Computed values

monoclinic Ba3FeMo2O12 (space group C2/c) by r²SCAN => density 4.80 g/cm³, energy above competing phases 16 meV/atom, cohesive energy 5.57 eV/atom
monoclinic Mg7Cd8SnSi16P32 (space group P2) by r²SCANh => calculated band gap 0.88 eV
tetragonal BaZrBi (space group I4/mmm) by r²SCAN+rVV10 => formation energy -0.63 eV/atom
CuNiAlBr6 (space group R3) by r²SCAN (remark: the magnetic order is undecided) => net magnetic moment 0.22 μB/atom
rhombohedral LaLu(BO3)2 (space group R-3) by r²SCAN => volume 12.6 Å³/atom
trigonal ordered Mg0.5Cd1.5Sb4SiBr8 (space group P3m1) by r²SCAN => electronic permittivity by r2SCAN 5.41
trigonal RbSrCaNF2 (space group P3m1) by the study of doping limits (r²SCAN, against HSE06's band edges) => p-type doping limit above the valence-band top 0.93 eV, n-type doping limit below the conduction-band bottom 1.13 eV, lower doping limit 0.93 eV
ZnBeO2 (space group Pna21) by r²SCAN => density 4.90 g/cm³, energy above competing phases 27 meV/atom
monoclinic LiGdHg30Se8S24 (space group Cm) by r²SCAN+rVV10 => formation energy -0.30 eV/atom
tetragonal Er2Pt9Ga3 (space group I4/mmm), (001) slab by RPBE (remark: on (001), C next to Pt, O to Ga) => barrier to splitting gaseous CO2 in RPBE 2.26 eV, transition-state energy for splitting CO2 in RPBE 2.26 eV
Rb4CrSe4 (space group P42/nmc), (110) surface, slab: large by the study of adsorption in HSE06+D4 (starting from r²SCAN+rVV10's structures) => adsorption energy of H by HSE06+D4 0.00 eV
hexagonal Y2ZnSe4 (space group P63mc) by r²SCAN+rVV10 => shear modulus 25 GPa, Young's modulus 67 GPa
tetragonal lead chromate (space group I41/amd) by HSE06 => calculated band gap 2.84 eV; vs experiment: PbCrO4 (P21/c): band gap 2.3 eV
Ba3NiO4 (space group R-3c) by r²SCAN => bulk modulus 79 GPa
orthorhombic ZrRu2B2 (space group Fddd) by r²SCAN => density 7.79 g/cm³, cohesive energy 6.60 eV/atom, states at Fermi level 0.394 per eV per atom
orthorhombic ZrTa2C2 (space group Immm) by r²SCAN => elongation of the equilibrium shape 1.01, flatness of the equilibrium shape 1.06, share of the equilibrium shape on its main form of face 58 %, mean surface energy of the equilibrium shape 2.31 J/m², formation energy of a 5 nm particle -0.485 eV per atom, sphericity of the equilibrium shape 0.85
monoclinic NiCu16ZnGe6 (space group Pm), (001) slab by r²SCAN => adsorption energy of whole H2 in r2SCAN -0.40 eV
InGaAs2 (space group Pmc21), (120) surface by r²SCAN => surface energy 0.54 J/m2
hexagonal ScPt9In4 (space group P63/mmc) by r²SCAN => volume 17.9 Å³/atom
tetragonal ordered Mg0.5Cd0.5SiAs2 (space group I-4) by r²SCAN+rVV10 => density 4.37 g/cm³, energy above competing phases -1 meV/atom, cohesive energy 3.43 eV/atom
monoclinic CuNbF8 (space group C2/m), (001) slab by HSE06, with the vacuum from r²SCAN+rVV10 => ionisation energy by HSE06 11.78 eV, electron affinity by HSE06 at the most stable face 7.94 eV
Tb3AlBr3 (space group Pm-3m) by r²SCAN+rVV10 (remark: 4f moments left out) => net magnetic moment 0.00 μB/atom
Rb2CuVSe4 (space group Fddd) by r²SCAN+rVV10 => density 4.35 g/cm³, energy above competing phases -18 meV/atom, cohesive energy 3.76 eV/atom
Pd3Pt5Au4 (space group P-1) by PBEsol => net magnetic moment 0.00 μB/atom
tetragonal Fe3NiAl4 (space group P4/mmm) by r²SCAN => density 5.66 g/cm³, energy above competing phases 33 meV/atom, states at Fermi level 0.37 per eV per atom
Al8OsW11O48 (space group P1) by r²SCAN => calculated band gap 1.55 eV
triclinic Zn12Sn12BiAs6P17 (space group P1) by r²SCANh => net magnetic moment 0.00 μB/atom
hexagonal ordered Ba0.5Sr0.5As (space group P-62m) by r²SCAN => volume 33.7 Å³/atom
Li6Be2O5 (space group P-1) by r²SCAN => volume 8.3 Å³/atom
Ti2CoNiSb2 (space group P-4m2), (101) surface, no spin by r²SCAN => surface energy 1.50 J/m2
hexagonal LaCuSi (space group P63/mmc), (20-23) slab by r²SCAN => surface energy 1.21 J/m2
alpha-lithium aluminate (space group R-3m), start: r²SCAN by G0W0 from r²SCAN => least direct gap by G0W0 from r2SCAN 10.21 eV, excess of the least direct gap over the band gap by G0W0 from r2SCAN 0.11 eV